K2NbVS4 (potassium niobium vanadium sulfide) (space group P-6m2) / RPA@r²SCAN (remark: doubtful: it includes the strain energy of another functional's geometry) / heat of formation: -1.3 eV atom⁻¹